Simulation summary

[r2SCAN + spin-orbit coupling + Boltzmann transport] hexagonal rhodium monoboride (remark: the same calculation in r2SCAN missed its lab check): phonon-limited resistivity at 373 K (along a) = 11.6 μΩ cm, phonon-limited resistivity at 373 K (along c) = 7.62 μΩ cm, phonon-limited resistivity at 373 K (averaged over directions) = 9.86 μΩ cm
[r2SCAN + Boltzmann transport] NiAs-type SnIr (remark: this method missed its lab check): phonon-limited resistivity at 373 K (along a) = 9.98 μΩ cm, phonon-limited resistivity at 373 K (along c) = 21.9 μΩ cm, phonon-limited resistivity at 373 K (averaged over directions) = 12.2 μΩ cm